Computed values

Within r²SCAN with HSE06 band edges + a polaron self-interaction correction, a Gd atom occupying an Al lattice site in Al$_{2}$MgO$_{4}$ spinel [Fd$\bar{3}$m, #227] (remark: the host's gap may be too narrow; 4f levels left out) is found to have an E(1+/0) - E$_{VBM}$ of 0.85 eV and a donor ionization energy (1+/0) of 6.33 eV. Vanadium (V, which isn't a vacancy) on B's site in BN [F-43m] (net spin 1 μB at charge +1 and 2 μB at charge 0) was studied in r2SCAN (remark: this method missed its lab check), where its E(1+/0) - E$_{VBM}$ equals 1.57 eV and its donor ionization energy (1+/0) equals 3.43 eV. Within HSE06, Ge on La's site in rhombohedral LaAlO3 [R-3c] (remark: r2SCAN misplaces the host's 4f levels; the host's gap may be too narrow; this method missed its lab check) is found to have an E(1+/1-) - E$_{VBM}$ of 2.17 eV and an E$_{CBM}$ - E(1+/1-) of 3.31 eV. Within HSE06, the in-layer W interstitial defect in free-standing ML 2H-WTe$_{2}$ (remark: a charge is only barely stable; such values missed their lab check) is found to have an acceptor ionization energy (0/1-) of 1.38 eV, an E$_{CBM}$ - E(0/1-) of 0.15 eV and a charge-state transition energy E(0/-1) on the absolute vacuum scale of -3.62 eV. Within r2SCAN, a Co atom occupying an Al lattice site in alpha-Al$_{2}$O$_{3}$ [R$\bar{3}$c, #167] (net spin 1 μB at charge +1 and 0 μB at charge 0) (remark: this method missed its lab check) is found to have an E(1+/0) - E$_{VBM}$ of 0.83 eV and a donor ionization energy (1+/0) of 6.32 eV. Interstitial Cr in InAlP2 [P-4m2] was studied in HSE06 (remark: a lower state may be missing; a less sure level; may be too deep; less sure for a partly filled d or f shell; this method missed its lab check), where its E(1+/0) - E$_{VBM}$ equals 2.24 eV and its donor ionization energy (1+/0) equals 0.03 eV. Sn on C's site in Si2CN4 [Aea2] was studied in G0W0@r²SCAN + r²SCAN relaxation energies (remark: the host's gap may be too narrow; not converged with the cell's size; not checked against measurements), where its acceptor ionization energy (0/1-) equals 3.26 eV and its E(1-/2-) - E$_{VBM}$ equals 4.09 eV. amorphous SrTiO$_{3}$ with one added Rh atom (mean over cells' lowest sites) was studied in DD-PBE0 on r²SCAN geometries (remark: not checked against measurements; a learned potential made the glass), where its E(3+/2+) - E$_{VBM}$ equals 2.35 eV, its E(2+/1+) - E$_{VBM}$ equals 2.64 eV and its E(1+/1-) - E$_{VBM}$ equals 4.08 eV.